Relaxed structures from a DFT study of Al on Si's site next to P on Si's site in ZrSiO4 (I41/amd)

They can include metastable forms and reference structures, such as a clean host or a free molecule. Learned potentials proposed many of the starting structures, and made any amorphous part.

A periodic cell (AlO120PSi28Zr30, charge -2), relaxed in HSEsol:
180
Lattice="-9.8606 3.2869 -8.9047 3.2869 9.8606 8.9047 9.8606 -3.2869 -8.9047" pbc="T T T"
O 0.001 1.208 -15.922
Si 0.006 0.002 -14.849
O 1.219 3.287 -14.417
O 1.217 0.013 -13.78
Si -0.004 3.291 -13.357
Zr 3.278 0.007 -13.337
O -3.283 2.005 -13.112
O 3.279 2.08 -12.932
O 0.002 2.087 -12.281
O -0.011 4.503 -12.291
Zr -0.02 0.011 -11.88
Si 3.279 3.294 -11.869
O 2.064 0.003 -11.459
O 2.082 6.574 -11.464
O 4.486 0 -11.439
O 2.065 3.302 -10.803
O 4.489 3.284 -10.798
O -4.462 3.376 -10.81
O -2.112 3.377 -10.81
Si 3.269 -0.02 -10.378
Zr -6.551 3.303 -10.395
Zr -0.022 3.3 -10.394
Si 3.289 6.575 -10.397
O 6.573 -1.222 -9.965
O -0.002 1.223 -9.971
O 6.572 1.199 -9.959
O -0.052 5.364 -9.975
O -3.285 1.227 -9.294
O 3.267 1.206 -9.325
O 3.298 5.364 -9.328
O 3.297 7.786 -9.326
O -3.292 5.318 -9.049
Si 0.001 0.007 -8.909
Si 6.573 -0.014 -8.88
Zr 3.28 3.28 -8.911
Si -0.007 6.576 -8.906
Zr -3.287 3.295 -8.766
O -7.781 3.304 -8.494
O -5.369 3.26 -8.472
O -1.207 3.261 -8.47
O 1.202 3.308 -8.498
O 5.362 3.266 -8.486
O 1.223 6.557 -7.857
O 1.206 0.004 -7.834
O 5.346 -0.01 -7.844
O 7.801 -0.013 -7.845
O -1.188 6.589 -7.806
O 5.363 6.586 -7.841
Zr 3.298 -0.02 -7.429
Si -6.584 3.292 -7.412
Si 0.009 3.292 -7.409
Si 6.572 3.251 -7.405
Zr -3.289 6.578 -7.411
Zr 3.279 6.576 -7.433
O 3.246 2.076 -7.034
O 3.268 4.499 -7.032
O 3.3 8.653 -7.017
O -3.288 2.057 -6.95
O -3.291 4.474 -6.876
O 6.568 -2.101 -6.475
O 6.571 4.507 -6.381
O 0.01 8.625 -6.38
O 0.012 2.078 -6.346
O 6.575 2.064 -6.322
O -6.566 4.499 -6.341
O -0.007 4.498 -6.338
Si 3.267 3.284 -5.967
Zr 0.01 0.005 -5.939
Si -3.287 3.251 -5.858
Zr -6.575 6.582 -5.938
Zr -0.01 6.594 -5.921
Zr 6.57 6.586 -5.947
Zr 6.572 -0.105 -5.84
O 2.069 -0.003 -5.51
O 4.473 0.015 -5.542
O 8.677 0.017 -5.543
O -4.515 6.577 -5.489
O -2.078 6.572 -5.493
O 2.076 6.586 -5.541
O 4.489 6.583 -5.534
O 2.07 3.293 -4.884
O 4.492 3.292 -4.935
O 8.656 3.295 -4.936
O -2.099 9.862 -4.856
O 2.093 9.855 -4.875
O -4.505 3.245 -4.809
O -2.07 3.242 -4.808
Si 3.293 0.005 -4.451
Zr 6.573 3.355 -4.47
Si 3.277 6.594 -4.464
Zr -0.002 9.98 -4.482
Zr 0.011 3.293 -4.434
Si -3.294 6.57 -4.437
O 6.573 1.172 -4.057
O 6.566 5.421 -4.104
O 0.01 1.213 -4.04
O 0.001 5.357 -4.02
O -6.576 7.79 -4.033
O 0 7.781 -4.043
O 6.561 7.806 -4.03
O -3.288 1.211 -3.38
O 3.301 1.218 -3.384
O -3.293 5.357 -3.365
O 3.243 5.391 -3.395
O 9.903 5.379 -3.398
O -3.298 7.779 -3.363
O 3.292 7.8 -3.391
Si 0.014 0.006 -2.97
Zr 3.33 3.315 -3.002
Zr 9.818 3.306 -3.001
Si -0.004 6.59 -2.974
Si 6.565 6.579 -2.977
Zr -3.271 9.867 -2.971
Zr -3.29 3.278 -2.926
O 5.296 3.465 -2.681
O 7.849 3.463 -2.683
O 1.213 3.283 -2.556
O -5.354 9.866 -2.551
P 6.574 0.984 -2.505
O -1.21 3.285 -2.533
O -1.224 9.881 -2.537
O 1.221 9.882 -2.54
O 1.226 0.01 -1.901
O -1.215 6.576 -1.895
O 1.203 6.59 -1.894
O 5.352 6.557 -1.915
O 7.784 6.56 -1.926
Al 6.572 3.143 -1.515
Si 0.012 3.29 -1.482
Zr -3.289 6.568 -1.47
Zr 3.286 6.577 -1.489
Zr 9.857 6.556 -1.503
Si -0.001 9.902 -1.491
O 3.334 2.088 -1.067
O 3.259 4.515 -1.062
O 9.882 4.494 -1.077
O -3.289 8.65 -1.061
O 3.287 8.659 -1.074
O -3.282 11.082 -1.068
O 0.011 2.077 -0.416
O 0.009 4.504 -0.42
O 6.555 8.629 -0.417
O -0.006 8.672 -0.427
O 6.566 4.482 -0.342
Zr 0.003 0.005 -0.01
Si 3.286 3.301 0.001
Zr 6.57 6.475 -0.003
Zr 0.001 6.585 -0.017
Si -3.286 9.868 -0.003
O 8.653 6.517 0.37
O 11.081 6.527 0.375
O -2.079 6.559 0.419
O 2.074 6.594 0.41
O 4.487 6.574 0.41
O 2.066 3.276 1.063
O 4.467 3.313 1.104
O -2.077 9.874 1.068
O 2.078 9.867 1.065
Si 9.862 6.517 1.434
Zr -0.011 3.293 1.483
Si 3.283 6.581 1.482
Zr 0.004 9.855 1.471
O 0.036 5.371 1.87
O 6.56 5.368 1.934
O 0.02 7.791 1.872
O 6.569 7.783 1.899
O 3.273 5.374 2.556
O 3.286 7.792 2.551
O -3.299 11.944 2.562
Si 0.02 6.577 2.939
Si 6.561 6.588 2.978
O -1.205 9.862 3.377
O 1.219 9.87 3.374
O 1.219 6.583 4.018
O 5.349 6.593 4.047
Si 0.009 9.872 4.443
Zr 3.281 6.579 4.46
O 3.293 8.655 4.867
O 6.573 8.663 5.534
O 2.091 9.872 6.999
